First-principles data

1. methylated a-SiO2 slab modeling SiOCH, bearing 2.8 Si-CH3 groups and 1.4 OH groups per nm², reaction C3H9Si* + H2 → C3H10Si + H* at a full inhibitor layer of hexamethyldisilazane (bound by SiMe3(NHSiMe3) + H* → SiC3H9* + SiC3H11N; 0.7 per nm²), supercell area 1.45 nm², p_gas = 10 Pa: transition-state theory on HSE06-D3(BJ)//r2SCAN+rVV10 (remark: r2SCAN+rVV10 missed its lab check on layers' densities and losses; one patch of a glass that a learned potential made; the slab may have a lower form) activation energy of the reaction from the adsorbed state, from the local Arrhenius slope at 250 °C 2.62 eV, log10(k/s⁻¹) from the adsorbed state at 250 °C -14.7, base-10 logarithm of the reverse rate coefficient in s⁻¹ at 250 °C -4.0, Arrhenius activation energy for desorption of the gaseous product at 250 °C 0.46 eV, log10(k_des/s⁻¹) of the gaseous product at 250 °C 11.3, log10 of the reactive sticking probability at 250 °C -27.5